Calculated properties

crystal  space group  method  remark  result
Ga1 O3 Pr1  R-3c  HSE  4f levels left out  computed direct band gap 5.70 eV
F5 Li1 O1 Te1  P1  HSE  -  computed direct band gap 4.78 eV; computed band gap with SOC 4.79 eV